Computed values

- rhombohedral La2CoMnO6(11-20) surface, 5.5 Å film: HSE06 ionization potential 6.45 eV
- Ba1 Ca2 N4 Sr1 Zn2 (space group Amm2, #38): HSE06 volumetric mass density 4.359 g/cm^3, mean NN distance 2.082 Å, cell length a 5.426 Å, lattice parameter b 5.434 Å, lattice constant c 12.71 Å, average bond length from Sr to its 5 closest atoms 2.671 Å